DFT results

Formula; System; Functional; Remark; Intensity-weighted average harmonic wavenumber [cm⁻¹]
fully dehydroxylated α-quartz SiO2(0001) (siloxane-terminated); "band of the antisymmetric C-H stretch of CH3 bonded to N (the lower in wavenumber of 2 such; 2 modes per cell) at the reacting site after the step SiMe3(NMe2) → SiMe3* + NMe2*, cell area 1.4 nm²"; rev-vdW-DF2; "such values missed their lab check in r2SCAN+rVV10; the product may have lower forms"; 2934